{"compound": "(001) WMo₂ surface", "space_group": "Fmmm", "system": "20.2 Å thick layer", "method": "PET-OMAD-S (machine-learned potential)", "surface energy σ [J/m^2]": 3.00}
{"compound": "HfTaNbC3", "space_group": "Imm2", "system": "(010) surface, 9.0 Å film", "method": "rev-vdW-DF2", "remark": "doubtful: it includes the strain energy of another functional's geometry", "surface energy σ [J/m^2]": 1.91}